First-principles data

wurtzite cadmium oxide, +2% uniaxial strain along [1-100], other dimensions held; AM05; calculated energy band gap: 0.0 eV [measured: unstrained CdO (phase not stated): band gap 0.84 eV (indirect)]
tetragonal LaRhZnGe₂ (#119); SevenNet-l3i5 (machine-learned potential) (remark: without LO-TO splitting); highest-frequency Γ mode without LO–TO splitting: 214 cm^-1